First-principles data

cubic Hf₃N₄ in I-43d, [110] axis strained uniaxially by +1.5% by r²SCAN -> strain energy 1.897 meV per atom, stress along the uniaxial loading direction (positive for tension) 3.525 GPa
L12 TiCo3 in Pm-3m, +2.4% biaxial strain in the (110) plane, other dimensions held by MEAM (force field) -> strain energy 17.64 meV per atom, average of the two in-plane principal stresses (tension taken as positive) 9.503 GPa
SnCu₂Au₂Sb in I4mm, +2% (001) biaxial strain, out-of-plane dimension fixed by HSE06 (remark: doubtful) -> strain energy 8.584 meV per atom
SiC in Imm2, +1.5% biaxial strain in the (001) plane by r²SCAN -> strain energy 8.004 meV per atom, average of the two in-plane principal stresses (tension taken as positive) 7.481 GPa
ordered HgS₀.₅Te₀.₅ in P-4m2, (001) plane strained biaxially by +2% by HSE06 -> strain energy 3.228 meV per atom, average of the two in-plane principal stresses (tension taken as positive) 0.893 GPa
B3 AlSb, +1.5% [110]/[001] shear strain by optB88-vdW -> strain energy 0.806 meV per atom, shearing stress 0.569 GPa
Zn5SSe4 in R3m, +2.4% biaxial strain in the (11-20) plane by r²SCAN -> strain energy 10.01 meV per atom, average of the two in-plane principal stresses (tension taken as positive) 2.965 GPa
In3AlAs2Sb2 in Cmm2, -1% uniaxial strain along [010] by r²SCAN -> strain energy 0.724 meV per atom, stress along the uniaxial loading direction (positive for tension) -0.769 GPa
Ga₂InP₃ in I-4m2, (001) plane strained biaxially by +3% by r²SCAN -> strain energy 14.52 meV per atom, average of the two in-plane principal stresses (tension taken as positive) 3.461 GPa
ZnHgBeS₃ in Imm2, (100) plane strained biaxially by -0.75% by r²SCAN -> strain energy 0.999 meV per atom, average of the two in-plane principal stresses (tension taken as positive) -1.094 GPa
Si₄C₃Ge in Pmm2, (001) plane strained biaxially by +2% by LDA (remark: doubtful) -> strain energy 9.233 meV per atom
HgP₂ in Pna2₁, [001] axis strained uniaxially by +1.5% by GGA-PBEsol -> strain energy 1.031 meV per atom, stress along the uniaxial loading direction (positive for tension) 0.991 GPa
Nb₂Mg₃O₈ in C2/m, [001] axis strained uniaxially by -3% by r²SCAN -> strain energy 5.048 meV per atom, stress along the uniaxial loading direction (positive for tension) -4.516 GPa
Ga₂Ag₂LaSr in P-3m1, [11-20] axis strained uniaxially by +2.4% by HSE12 (remark: doubtful) -> strain energy 3.842 meV per atom
MgZn5S3Se3 in P3m1, +2.4% biaxial strain in the (0001) plane, other dimensions held by GGA-PBEsol -> strain energy 11.43 meV per atom, average of the two in-plane principal stresses (tension taken as positive) 3.394 GPa
alpha-Bi₂SeO₅ in Aem2, [001] axis strained uniaxially by +1.6% by MACE-MPA-0+D3(BJ) (machine-learned potential) -> strain energy 1.156 meV per atom, stress along the uniaxial loading direction (positive for tension) 1.448 GPa
ZrMo2O8 in C2/m, +3.38% shear strain between [100] and [010] by r²SCAN+D3(BJ) -> strain energy 2.155 meV per atom, shearing stress 1.397 GPa
L12 PtPd3 in Pm-3m, -3% biaxial strain in the (001) plane, other dimensions held by EAM (force field) -> strain energy 47.08 meV per atom, average of the two in-plane principal stresses (tension taken as positive) -18.65 GPa
SiO₂ in I-42d, [110] axis strained uniaxially by +1% by non-SCC DFTB (tight binding) -> strain energy 0.213 meV per atom, stress along the uniaxial loading direction (positive for tension) 0.486 GPa
ZnW₂O₄ in Fd-3m, -2.25% (111) biaxial strain, out-of-plane dimension fixed by r²SCAN (remark: doubtful: two programs disagree under PBEsol) -> strain energy 18.40 meV per atom
AlNbO4 in P2/c, +1% biaxial strain in the (100) plane by GGA-PBEsol -> strain energy 1.767 meV per atom, average of the two in-plane principal stresses (tension taken as positive) 2.838 GPa
BaSr2CaTe4 in P2/m, +1% biaxial strain in the (100) plane by r²SCAN+SOC -> strain energy 1.361 meV per atom, average of the two in-plane principal stresses (tension taken as positive) 0.567 GPa
ordered Ge₀.₂₅Si₀.₇₅ in Pmmn, +3% (001) biaxial strain, out-of-plane dimension fixed by MACE-MPA-0 (machine-learned potential) -> strain energy 20.25 meV per atom, average of the two in-plane principal stresses (tension taken as positive) 4.837 GPa
thortveitite-type Sc₂Ge₂O₇, +3% (100) biaxial strain, out-of-plane dimension fixed by rigid-ion Morse (force field) -> strain energy 24.82 meV per atom, average of the two in-plane principal stresses (tension taken as positive) 9.796 GPa
In4N2PSb in P3m1, -2% biaxial strain in the (0001) plane by HSEsol (remark: doubtful) -> strain energy 7.717 meV per atom
Hg6ZnS2Se5 in R3m, +1.12% shear strain between [0001] and [1-100] by r²SCAN+rVV10 -> strain energy 0.125 meV per atom, shearing stress 0.133 GPa
ordered AlSCl₀.₅Br₀.₅ in Cm, (010) plane strained biaxially by +1.2% by r²SCAN+D3(BJ) -> strain energy 0.617 meV per atom, average of the two in-plane principal stresses (tension taken as positive) 0.316 GPa
Hf₂GeN₄ in I-42d, [001] axis strained uniaxially by -2.4% by LDA -> strain energy 6.390 meV per atom, stress along the uniaxial loading direction (positive for tension) -6.933 GPa
PbSe₂ in I4/mcm, [100] axis strained uniaxially by -0.75% by GFN1-xTB (tight binding) -> strain energy 0.366 meV per atom, stress along the uniaxial loading direction (positive for tension) -0.651 GPa
2H-MoTe2 in P63/mmc, -3% biaxial strain in the (0001) plane, other dimensions held by r²SCAN+rVV10 -> strain energy 25.36 meV per atom, average of the two in-plane principal stresses (tension taken as positive) -5.447 GPa
Cu3Ni3Sn2 in Fmmm, +3% biaxial strain in the (100) plane by GGA-PBEsol (remark: doubtful) -> strain energy 8.168 meV per atom
Sr3Ti2SnO9 in P-3m1, -1.2% uniaxial strain along [11-20] by rigid-ion Morse (force field) -> strain energy 1.411 meV per atom, stress along the uniaxial loading direction (positive for tension) -3.031 GPa